Simulation summary

1. tetragonal Cu4CaSi3 (P4/mmm, no. 123), neutral calcium monovacancy, cell size N_atoms = 32: GGA-PBEsol density of states within about 0.4 eV of the Fermi energy 0.394 states/eV per atom
2. Y8CSe3S4 (R-3m): rSCAN density of states within about 0.4 eV of the Fermi energy 0.338 states/eV per atom